Simulation summary

Task: estimate the HSE12s result for a (110) slab of CoAu5 intermetallic (space group P4/mmm) (8.1-Å-thick slab).
Answer: computed band-gap energy 0.00 eV

Task: estimate the MACE-MPA-0 (machine-learned potential) result for a neutral vacancy on the mercury sublattice (site 2 of 2) in magnesium cadmium mercury sulfide (MgCd2Hg2S5) (space group Imm2) (30-site supercell, all Δμ = 0 relative to the elemental phases).
Answer: E_form 1.96 eV

Q: What does r²SCAN+D3(BJ) give for a (110) slab of cesium ruthenium chloride (Cs2RuCl6) (space group Fm-3m) (7.2-Å-thick slab)?
A: The E_vac − E_VBM is 5.93 eV.

Task: estimate the GGA-PBEsol result for K2HfHF5 (space group Amm2) (remark: doubtful: two programs disagree under PBEsol).
Answer: polycrystalline transverse sound velocity 2.233 km/s

Task: estimate the GGA-PBEsol result for a neutral vacancy on the arsenic sublattice in CsAsH2 (space group Cm) (periodic cell with 48 atoms) (remark: doubtful: the moment doesn't fit the electron count, so bands are partly filled on this k-mesh).
Answer: total spin magnetic moment of the cell 0.500 Bohr magnetons and maximum local spin moment 0.010 Bohr magnetons

Task: estimate the WC result for a substitutional molybdenum impurity at the silicon site in Mg2SiO4 (space group Cmc2_1) (substitution level 1/6) (remark: doubtful: it includes the strain energy of another functional's geometry).
Answer: substitutional energy 3.68 eV

Q: What does GGA-PBEsol give for a substitutional beryllium impurity at the tin site in Ni3Sn intermetallic (space group P6_3/mmc) (substitution level 1/6)?
A: The substitutional energy is 0.75 eV.

Q: What does r²SCAN+D3(BJ) give for a neutral vacancy on the aluminum sublattice (site 2 of 2) in indium aluminum arsenide (In5Al3As8) (space group P222) (32-site supercell, all Δμ = 0 relative to the elemental phases)?
A: The E_form is 4.31 eV.

Q: What does GGA-PBEsol give for SnC2N4 (space group Pn-3m)?
A: The threshold energy for strong absorption (10 per micrometer) is 4.731 eV, the optical reflectance for 589 nm light is 5.850 %, the real part of the complex refractive index at 589 nm is 1.638, the absorption index k at 589 nm is 0.000, the real part of the complex refractive index at 193 nm is 1.162 and the absorption index k at 193 nm is 0.954.

Task: estimate the GGA-PBEsol result for neutral antisite bromine on the lead sublattice (site 1 of 2) in cesium sodium lead bromide (CsNaPb2Br6) (space group R3) (40-site supercell, all Δμ = 0 relative to the elemental phases) (remark: doubtful).
Answer: E_form 3.14 eV

Task: estimate the PBEsol+DMFT result for a substitutional nitrogen impurity at the oxygen site (next to 1 Sn) in strontium manganese tin oxide (Sr4MnSnO8) (space group P4/mmm) (substitution level 1/16) (remark: not the ground state).
Answer: largest local d moment surviving at long times in the paramagnet 3.035 Bohr magnetons and largest instantaneous d-electron local moment 3.238 Bohr magnetons

Q: What does MACE-MPA-0 (machine-learned potential) give for zirconium titanium nitride (Zr5TiN6) (space group P-6)?
A: The formation energy per atom is -1.39 eV atom⁻¹.

Q: What does r²SCAN give for molybdenum gallium boride (Mo3Ga3B) (space group Imm2)?
A: The V/N is 13.8 Å^3/atom.

Q: What does r²SCAN give for a neutral vacancy on the lutetium sublattice in LuPtSn intermetallic (space group P31m) (periodic cell with 27 atoms)?
A: The mean density of states in a window of roughly ±0.4 eV centred on E_F is 0.424 states/eV per atom.

Task: estimate the r²SCAN result for gold tin antimonide (Au4Sn2Sb) (space group P2_1/m).
Answer: cell parameter a 6.477 angstrom, b lattice parameter 5.653 angstrom and unit-cell edge length c 8.721 angstrom

Q: What does GGA-PBEsol give for Te substituting for Cl in PbCO2Cl (space group C2/m) (1 in 8)?
A: The total spin magnetic moment of the cell is 1 Bohr magnetons and the maximum local spin moment is 0.519 Bohr magnetons.

Task: estimate the DFT-LDA result for a (111) slab of cadmium oxide (CdO) (space group Pm-3n) (7.2-Å-thick slab).
Answer: CBM depth below vacuum 5.18 eV

Q: What does GGA-PBEsol give for a (110) slab of Y2Cu2Ga intermetallic (space group Cmmm) (7.7-Å-thick slab)?
A: The work function Φ is 3.04 eV.

Q: What does r²SCAN+D3(BJ)+SOC give for ScGaIn6Al2N10 (space group C2)?
A: The enthalpy of mixing ΔH_mix from the Imm2 end members ScIn3AlN5 and GaIn3AlN5 is 2.218 meV atom⁻¹.

Q: What does HSE give for the (010) surface of BaWN3 (space group C2/m) (7.7 Å film)?
A: The CBM depth below vacuum is 1.56 eV.

Q: What does SevenNet-0 (machine-learned potential) give for Au7CdInGa2 intermetallic (space group C2)?
A: The maximum zone-centre vibrational frequency of the computational cell is 157.2 1/cm.

Task: estimate the GGA-PBEsol result for Nb substituting for Ge in ilmenite-type ZnGeO3 (space group R-3) (1 in 8) (remark: doubtful).
Answer: total spin magnetic moment of the cell 0.480 Bohr magnetons and maximum local spin moment 0.323 Bohr magnetons

Q: What does MACE-MPA-0 (machine-learned potential) give for a substitutional nickel impurity at the cadmium site in cadmium arsenide (CdAs2) (space group I4_122) (substitution level 1/8)?
A: The substitutional energy is 0.79 eV.

Task: estimate the revPBE0 result for a substitutional cobalt impurity at the silver site in rubidium potassium silver telluride (RbKAg2Te2) (space group P-3m1) (substitution level 1/8).
Answer: computed width of the largest electronic gap close to E_F 1.903 eV, computed highest occupied to lowest unoccupied eigenvalue gap 1.903 eV, total spin magnetic moment of the cell 2 Bohr magnetons and maximum local spin moment 1.942 Bohr magnetons